amorphous InGaZnO4 of low density (5.24 g/cm³), O atom (bonded to 1 In, 1 Ga and 1 Zn; 3.63 Å from the defect) at an O vacancy (charge +2; the missing O was bonded to 1 Ga and 3 Zn; nearest metals Zn at 1.8 Å, Ga at 2.0 Å, Zn at 2.8 Å, Zn at 2.8 Å and In at 3.5 Å)
functional: HSE06 on r²SCAN geometries
remark: such values missed their lab check; a learned potential made the glass; includes a lasting rearrangement of the glass
¹⁷O C_Q: 5.18 MHz